Simulation summary

According to HSE06-D3(BJ)//r2SCAN+rVV10 with a CCSD(T) cluster correction, the etch step (*O)SiF3 + HCl(g) → *OH + SiClF3(g) (HCl breaking the last Si-O back bond; once the site has reacted with 2 HF) on a-SiO2 surface at a coverage of 4.1 F nm⁻² (four-coordinate Si site, Si-F = 1.56/1.57/1.57 Å and Si-O = 1.60 Å in the initial state, 1.60 Å bond dissociates, 1.45 nm² periodic cell) (remark: r2SCAN+rVV10 missed its lab check on barriers; one patch of a glass that a learned potential made; one site of one small amorphous model; the surface is metastable, as it has a lower form) has a ΔE‡ relative to the adsorbed reactants of 1.72 eV, an E(TS) − E(separated reactants) of 1.51 eV, an energy barrier for the back reaction from the adsorbed product complex of 1.28 eV and a max(E_later − E_earlier) over all pairs of states on the reaction pathway, desorption included of 1.72 eV.